Relaxed structures from a DFT study of interstitial F at the Si core of the 30° Shockley partial in SiC (F-43m)

They can include metastable forms and reference structures, such as a clean host or a free molecule. Learned potentials proposed many of the starting structures, and made any amorphous part.

The defect in the perfect supercell (C288FSi288, net moment 0.7 μB), relaxed in r2SCAN:
577
Lattice="16.0065 -15.0911 0 16.0065 15.0911 0 0 0 12.3218" pbc="T T T"
C 16.003 -13.206 0.001
Si 17.782 -12.577 0
C 12.447 -10.69 0.001
C 17.776 -10.691 0.003
Si 14.226 -10.062 0.001
Si 19.557 -10.062 0.002
C 8.892 -8.175 0
C 14.225 -8.176 0.001
C 19.546 -8.174 0.011
Si 10.671 -7.547 0
Si 16.004 -7.547 0.001
Si 21.321 -7.53 0.004
C 10.672 -5.662 0
C 16.006 -5.66 0.001
C 21.336 -5.642 0.01
Si 7.115 -5.032 0
Si 12.45 -5.033 0
Si 17.785 -5.03 0.001
Si 23.12 -5.023 0.001
C 7.114 -3.148 0.001
C 12.451 -3.147 0.001
C 17.785 -3.143 0.001
C 23.119 -3.134 0.003
C 28.46 -3.137 0
Si 3.556 -2.518 0
Si 8.893 -2.519 0
Si 14.228 -2.516 0
Si 19.563 -2.512 0.001
Si 24.899 -2.511 0
C 3.553 -0.636 0.001
C 8.894 -0.636 0.001
C 14.229 -0.63 0
C 19.563 -0.625 0.001
C 24.898 -0.624 0
C 30.234 -0.627 0
Si -0.001 0 0
Si 5.331 -0.008 0
Si 10.673 -0.008 0.003
Si 16.007 0.001 -0.001
Si 21.342 0.003 0
Si 26.677 0.002 0
C 5.324 1.869 0.001
C 10.678 1.869 0.009
C 16.008 1.887 0
C 21.342 1.889 0
C 26.676 1.888 0
Si 7.104 2.496 0.015
Si 12.451 2.514 0.001
Si 17.786 2.517 -0.001
Si 23.12 2.517 0
Si 28.455 2.515 0
C 12.467 4.4 0.008
C 17.788 4.403 0
C 23.121 4.403 0
Si 8.896 5.028 0.005
Si 14.236 5.032 0.003
Si 19.565 5.032 -0.001
Si 24.899 5.03 0
C 14.234 6.918 0
C 19.565 6.917 0
Si 16.009 7.547 -0.001
Si 21.343 7.546 0
Si 10.685 7.562 0.014
C 10.682 9.449 0.001
C 16.009 9.433 0
C 21.343 9.431 0
Si 12.454 10.068 -0.001
Si 17.786 10.06 0
C 17.784 11.945 0
Si 14.23 12.579 0
C 7.073 4.34 0.074
C 8.936 6.976 0.073
Si 15.115 -12.577 1.541
C 15.112 -10.691 1.542
Si 11.559 -10.062 1.54
Si 16.891 -10.062 1.542
C 11.559 -8.176 1.541
C 16.888 -8.175 1.545
C 22.23 -8.173 1.542
Si 8.004 -7.546 1.54
Si 13.338 -7.547 1.541
Si 18.666 -7.546 1.544
C 8.004 -5.661 1.541
C 13.339 -5.661 1.541
C 18.671 -5.657 1.544
C 24.005 -5.642 1.549
Si 9.783 -5.033 1.54
Si 15.117 -5.031 1.54
Si 20.45 -5.022 1.544
Si 25.788 -5.026 1.539
C 4.447 -3.146 1.541
C 9.783 -3.149 1.541
C 15.118 -3.145 1.541
C 20.45 -3.136 1.544
C 25.788 -3.138 1.541
Si 6.225 -2.518 1.541
Si 11.562 -2.52 1.541
Si 16.896 -2.515 1.54
Si 22.23 -2.509 1.541
Si 27.567 -2.513 1.54
C 0.888 -0.63 1.541
C 6.225 -0.634 1.541
C 11.564 -0.637 1.543
C 16.896 -0.628 1.54
C 22.23 -0.623 1.541
C 27.566 -0.626 1.541
Si 2.667 -0.001 1.54
Si 8.007 -0.008 1.543
Si 13.34 -0.002 1.54
Si 18.674 0.002 1.54
Si 24.009 0.003 1.54
Si 29.345 0 1.54
C 2.663 1.884 1.542
C 8.009 1.869 1.55
C 13.343 1.883 1.542
C 18.675 1.888 1.54
C 24.009 1.889 1.54
C 29.343 1.887 1.541
Si 4.443 2.514 1.54
Si 9.785 2.511 1.542
Si 15.12 2.516 1.54
Si 20.453 2.518 1.54
Si 25.788 2.516 1.54
C 15.126 4.401 1.542
C 20.454 4.403 1.54
C 25.787 4.402 1.54
Si 11.565 5.029 1.542
Si 16.9 5.032 1.54
Si 22.232 5.031 1.54
C 11.578 6.917 1.549
C 16.9 6.918 1.54
C 22.232 6.917 1.54
Si 13.347 7.546 1.542
Si 18.677 7.546 1.54
C 13.343 9.434 1.54
C 18.676 9.432 1.54
Si 15.119 10.062 1.54
Si 20.454 10.06 1.54
C 15.118 11.948 1.54
Si 16.896 12.576 1.54
C 20.435 -10.691 1.55
Si 24.017 -7.53 1.556
C 9.793 4.393 1.555
Si 6.213 5.019 1.557
C 16.003 -13.206 3.081
Si 17.783 -12.576 3.081
C 12.446 -10.69 3.081
C 17.776 -10.69 3.084
Si 14.225 -10.062 3.081
Si 19.555 -10.061 3.083
C 8.892 -8.175 3.081
C 14.224 -8.176 3.082
C 19.558 -8.173 3.084
Si 10.671 -7.547 3.08
Si 16.002 -7.546 3.082
Si 21.341 -7.545 3.078
C 10.672 -5.662 3.081
C 16.004 -5.659 3.082
C 21.339 -5.655 3.084
Si 7.115 -5.032 3.081
Si 12.45 -5.033 3.081
Si 17.783 -5.029 3.081
Si 23.117 -5.022 3.083
C 7.115 -3.147 3.081
C 12.451 -3.149 3.081
C 17.784 -3.142 3.082
C 23.117 -3.135 3.084
C 28.456 -3.143 3.08
Si 3.558 -2.515 3.081
Si 8.895 -2.52 3.081
Si 14.229 -2.517 3.08
Si 19.562 -2.51 3.082
Si 24.898 -2.512 3.08
C 3.557 -0.63 3.081
C 8.896 -0.638 3.083
C 14.23 -0.631 3.081
C 19.562 -0.624 3.081
C 24.898 -0.625 3.081
C 30.233 -0.629 3.081
Si -0.001 0 3.081
Si 5.337 0 3.08
Si 10.674 -0.005 3.081
Si 16.008 0 3.08
Si 21.341 0.005 3.08
Si 26.677 0.001 3.08
C 5.335 1.885 3.081
C 10.677 1.878 3.084
C 16.01 1.886 3.08
C 21.342 1.89 3.08
C 26.676 1.888 3.081
Si 7.117 2.514 3.081
Si 12.452 2.514 3.08
Si 17.787 2.517 3.08
Si 23.12 2.517 3.08
Si 28.455 2.515 3.081
C 7.114 4.4 3.094
C 12.459 4.399 3.083
C 17.79 4.403 3.08
C 23.121 4.403 3.08
Si 8.895 5.029 3.081
Si 14.234 5.03 3.081
Si 19.566 5.032 3.08
Si 24.899 5.03 3.08
C 8.894 6.917 3.093
C 14.237 6.917 3.082
C 19.566 6.918 3.08
Si 10.673 7.544 3.08
Si 16.012 7.547 3.081
Si 21.344 7.546 3.08
C 10.671 9.433 3.08
C 16.009 9.433 3.081
C 21.343 9.431 3.081
Si 12.45 10.061 3.079
Si 17.787 10.062 3.08
C 17.786 11.947 3.081
Si 14.228 12.576 3.08
Si 15.115 -12.577 4.621
C 15.111 -10.69 4.622
C 20.449 -10.689 4.622
Si 11.559 -10.062 4.621
Si 16.889 -10.061 4.621
C 11.558 -8.176 4.621
C 16.891 -8.174 4.622
C 22.228 -8.172 4.622
Si 8.004 -7.546 4.621
Si 13.336 -7.547 4.621
Si 18.672 -7.544 4.621
C 8.004 -5.661 4.621
C 13.338 -5.662 4.621
C 18.671 -5.657 4.622
C 24.007 -5.655 4.622
Si 9.783 -5.034 4.621
Si 15.116 -5.031 4.621
Si 20.451 -5.028 4.621
Si 25.787 -5.03 4.62
C 9.784 -3.15 4.621
C 4.447 -3.145 4.621
C 15.117 -3.145 4.621
C 20.45 -3.14 4.622
C 25.787 -3.142 4.621
Si 6.226 -2.516 4.621
Si 11.562 -2.52 4.62
Si 16.895 -2.514 4.621
Si 22.229 -2.508 4.621
Si 27.566 -2.515 4.62
C 0.889 -0.629 4.621
C 6.226 -0.631 4.621
C 11.564 -0.636 4.621
C 16.896 -0.628 4.621
C 22.229 -0.622 4.621
C 27.566 -0.628 4.621
Si 2.668 0 4.621
Si 8.006 -0.003 4.62
Si 13.341 -0.002 4.62
Si 18.674 0.003 4.62
Si 24.009 0.003 4.62
Si 29.344 0 4.621
C 2.666 1.886 4.622
C 8.007 1.881 4.622
C 13.344 1.883 4.621
C 18.675 1.889 4.621
C 24.009 1.889 4.621
C 29.343 1.886 4.621
Si 4.447 2.516 4.621
Si 9.785 2.513 4.62
Si 15.12 2.515 4.62
Si 20.453 2.518 4.62
Si 25.788 2.516 4.621
C 9.786 4.398 4.622
C 15.125 4.401 4.62
C 20.455 4.404 4.62
C 25.787 4.402 4.621
Si 6.226 5.031 4.621
Si 11.564 5.029 4.62
Si 16.9 5.032 4.62
Si 22.233 5.032 4.62
C 11.566 6.916 4.621
C 16.902 6.918 4.62
C 22.232 6.917 4.621
Si 8.003 7.545 4.62
Si 13.343 7.545 4.62
Si 18.678 7.547 4.62
C 13.34 9.432 4.62
C 18.677 9.432 4.62
Si 15.118 10.061 4.62
Si 20.454 10.061 4.621
C 15.118 11.948 4.621
Si 16.896 12.576 4.621
C 16.004 -13.206 6.161
Si 17.783 -12.576 6.161
C 12.446 -10.69 6.161
C 17.776 -10.69 6.16
Si 14.225 -10.062 6.161
Si 19.555 -10.06 6.159
C 8.892 -8.175 6.161
C 14.224 -8.176 6.161
C 19.559 -8.173 6.161
Si 10.671 -7.547 6.161
Si 16.002 -7.546 6.161
Si 21.342 -7.545 6.163
C 10.672 -5.662 6.162
C 16.004 -5.659 6.162
C 21.339 -5.655 6.161
Si 7.115 -5.032 6.161
Si 12.45 -5.033 6.161
Si 17.783 -5.029 6.161
Si 23.117 -5.022 6.158
C 7.115 -3.147 6.161
C 12.451 -3.149 6.161
C 17.784 -3.142 6.161
C 23.117 -3.135 6.159
C 28.456 -3.143 6.161
Si 3.558 -2.515 6.161
Si 8.895 -2.52 6.16
Si 14.229 -2.517 6.161
Si 19.562 -2.511 6.16
Si 24.898 -2.512 6.16
C 3.557 -0.63 6.161
C 8.896 -0.638 6.159
C 14.23 -0.631 6.161
C 19.562 -0.624 6.161
C 24.898 -0.625 6.16
C 30.234 -0.629 6.161
Si -0.001 -0.001 6.161
Si 5.337 -0.001 6.162
Si 10.674 -0.005 6.159
Si 16.008 0 6.16
Si 21.341 0.005 6.161
Si 26.677 0.001 6.161
C 5.335 1.885 6.162
C 10.677 1.879 6.159
C 16.01 1.886 6.161
C 21.342 1.89 6.161
C 26.676 1.888 6.161
Si 7.117 2.514 6.16
Si 12.452 2.514 6.159
Si 17.787 2.517 6.16
Si 23.12 2.517 6.161
Si 28.455 2.515 6.161
C 7.114 4.4 6.151
C 12.458 4.399 6.158
C 17.79 4.403 6.16
C 23.121 4.403 6.161
Si 8.895 5.029 6.159
Si 14.234 5.03 6.158
Si 19.566 5.032 6.16
Si 24.899 5.03 6.161
C 8.894 6.917 6.15
C 14.237 6.917 6.158
C 19.566 6.918 6.161
Si 10.674 7.544 6.159
Si 16.012 7.546 6.159
Si 21.344 7.546 6.161
C 10.672 9.433 6.161
C 16.009 9.433 6.16
C 21.343 9.431 6.161
Si 12.45 10.061 6.161
Si 17.787 10.062 6.16
C 17.786 11.947 6.161
Si 14.228 12.576 6.161
Si 15.116 -12.577 7.701
C 15.112 -10.691 7.701
C 20.436 -10.691 7.695
Si 11.559 -10.061 7.702
Si 16.891 -10.062 7.701
C 11.559 -8.176 7.702
C 16.888 -8.175 7.7
C 22.23 -8.173 7.703
Si 8.004 -7.546 7.701
Si 13.338 -7.547 7.702
Si 18.667 -7.546 7.698
Si 24.017 -7.53 7.683
C 8.004 -5.661 7.701
C 13.339 -5.661 7.702
C 18.671 -5.657 7.701
C 24.005 -5.642 7.694
Si 9.783 -5.033 7.701
Si 15.117 -5.031 7.702
Si 20.451 -5.022 7.698
Si 25.788 -5.026 7.701
C 4.447 -3.146 7.701
C 9.783 -3.149 7.701
C 15.118 -3.145 7.702
C 20.45 -3.136 7.699
C 25.788 -3.138 7.7
Si 6.226 -2.518 7.701
Si 11.562 -2.52 7.7
Si 16.896 -2.515 7.702
Si 22.23 -2.509 7.7
Si 27.567 -2.513 7.701
C 0.888 -0.63 7.701
C 6.225 -0.634 7.701
C 11.564 -0.637 7.699
C 16.896 -0.628 7.702
C 22.23 -0.623 7.701
C 27.566 -0.626 7.701
Si 2.667 -0.001 7.702
Si 8.007 -0.008 7.698
Si 13.34 -0.002 7.7
Si 18.674 0.002 7.701
Si 24.009 0.003 7.701
Si 29.345 0.001 7.701
C 2.663 1.884 7.701
C 8.009 1.869 7.693
C 13.344 1.883 7.699
C 18.675 1.888 7.701
C 24.009 1.889 7.701
C 29.343 1.887 7.701
Si 4.443 2.514 7.702
Si 9.785 2.511 7.698
Si 15.12 2.516 7.699
Si 20.453 2.518 7.701
Si 25.788 2.516 7.701
C 9.793 4.394 7.689
C 15.126 4.401 7.698
C 20.454 4.403 7.701
C 25.787 4.402 7.701
Si 6.213 5.019 7.684
Si 11.566 5.03 7.697
Si 16.9 5.032 7.699
Si 22.232 5.031 7.701
C 11.579 6.917 7.692
C 16.9 6.918 7.7
C 22.232 6.917 7.701
Si 13.348 7.546 7.697
Si 18.677 7.546 7.701
C 13.343 9.434 7.7
C 18.676 9.432 7.701
Si 15.119 10.062 7.7
Si 20.454 10.06 7.701
C 15.118 11.948 7.701
Si 16.896 12.576 7.701
C 16.003 -13.206 9.242
Si 17.782 -12.577 9.242
C 12.447 -10.69 9.242
C 17.776 -10.691 9.241
Si 14.226 -10.062 9.242
Si 19.558 -10.062 9.241
C 8.892 -8.175 9.242
C 14.225 -8.176 9.242
C 19.547 -8.174 9.235
Si 10.671 -7.547 9.242
Si 16.004 -7.547 9.242
Si 21.322 -7.53 9.238
C 10.672 -5.662 9.242
C 16.006 -5.66 9.242
C 21.336 -5.643 9.235
Si 7.115 -5.032 9.241
Si 12.45 -5.033 9.242
Si 17.785 -5.03 9.242
Si 23.12 -5.023 9.24
C 7.115 -3.148 9.241
C 12.451 -3.148 9.242
C 17.785 -3.143 9.242
C 23.119 -3.134 9.24
C 28.46 -3.137 9.241
Si 3.556 -2.518 9.241
Si 8.893 -2.519 9.241
Si 14.228 -2.516 9.242
Si 19.563 -2.512 9.241
Si 24.899 -2.511 9.241
C 3.553 -0.636 9.242
C 8.894 -0.636 9.241
C 14.229 -0.63 9.242
C 19.563 -0.625 9.242
C 24.899 -0.624 9.241
C 30.235 -0.627 9.241
Si 0 0 9.242
Si 5.331 -0.008 9.242
Si 10.673 -0.008 9.237
Si 16.007 0.001 9.241
Si 21.342 0.003 9.241
Si 26.678 0.002 9.241
C 5.324 1.869 9.242
C 10.678 1.869 9.233
C 16.008 1.887 9.241
C 21.342 1.889 9.241
C 26.677 1.888 9.241
Si 7.104 2.496 9.225
Si 12.451 2.514 9.238
Si 17.786 2.517 9.241
Si 23.12 2.517 9.241
Si 28.455 2.515 9.242
C 7.071 4.339 9.172
C 12.467 4.4 9.233
C 17.788 4.403 9.241
C 23.121 4.403 9.241
Si 8.896 5.029 9.235
Si 14.236 5.032 9.236
Si 19.565 5.032 9.241
Si 24.899 5.031 9.242
C 14.234 6.918 9.24
C 19.566 6.917 9.241
C 8.937 6.978 9.171
Si 16.009 7.547 9.241
Si 21.343 7.546 9.241
Si 10.686 7.562 9.224
C 10.683 9.449 9.241
C 16.009 9.433 9.241
C 21.343 9.431 9.241
Si 12.455 10.069 9.241
Si 17.786 10.06 9.241
C 17.784 11.945 9.241
Si 14.23 12.579 9.241
Si 15.116 -12.576 10.782
C 15.113 -10.691 10.782
C 20.432 -10.698 10.784
Si 11.559 -10.061 10.782
Si 16.893 -10.062 10.783
C 11.559 -8.175 10.782
C 16.89 -8.175 10.783
C 22.146 -8.115 10.784
Si 8.004 -7.546 10.782
Si 13.338 -7.547 10.782
Si 18.671 -7.547 10.783
Si 24.011 -7.536 10.78
C 8.004 -5.661 10.782
C 13.339 -5.661 10.782
C 18.674 -5.659 10.783
C 24.01 -5.637 10.783
Si 9.783 -5.033 10.782
Si 15.117 -5.031 10.782
Si 20.454 -5.026 10.782
Si 25.791 -5.023 10.781
C 4.446 -3.147 10.782
C 9.783 -3.148 10.782
C 15.118 -3.145 10.782
C 20.451 -3.138 10.783
C 25.791 -3.135 10.782
Si 6.225 -2.518 10.782
Si 11.561 -2.518 10.781
Si 16.896 -2.515 10.782
Si 22.231 -2.51 10.782
Si 27.569 -2.51 10.781
C 0.887 -0.631 10.782
C 6.224 -0.635 10.782
C 11.562 -0.634 10.782
C 16.896 -0.628 10.782
C 22.231 -0.623 10.782
C 27.567 -0.624 10.782
Si 2.665 -0.003 10.782
Si 8.003 0 10.781
Si 13.338 0 10.781
Si 18.674 0.002 10.781
Si 24.01 0.003 10.781
Si 29.346 0.002 10.782
C 2.661 1.88 10.783
C 8.004 1.882 10.783
C 13.341 1.885 10.781
C 18.675 1.888 10.781
C 24.009 1.889 10.782
C 29.344 1.887 10.782
Si 4.441 2.51 10.782
Si 9.8 2.497 10.78
Si 15.118 2.517 10.781
Si 20.453 2.518 10.781
Si 25.788 2.516 10.782
C 9.867 4.341 10.784
C 15.123 4.402 10.781
C 20.454 4.403 10.781
C 25.787 4.402 10.782
Si 6.217 5.027 10.781
Si 11.584 5.02 10.78
Si 16.899 5.032 10.781
Si 22.232 5.031 10.781
F 8.002 5.661 10.78
C 11.564 6.918 10.781
C 16.899 6.918 10.781
C 22.232 6.917 10.782
Si 13.339 7.546 10.78
Si 18.676 7.546 10.781
C 13.343 9.435 10.781
C 18.675 9.431 10.781
Si 15.119 10.062 10.781
Si 20.454 10.06 10.782
C 15.118 11.948 10.781
Si 16.896 12.575 10.782
